Calculated properties

* 66.2HfO₂-27.4Lu₂O₃-6.4ZrO₂ glass (mol%): r2SCAN with HSE06's shift (remark: a learned potential made the glass) computed Tauc-plot optical bandgap 5.41 eV, refractive index at a wavelength of 633 nm 2.031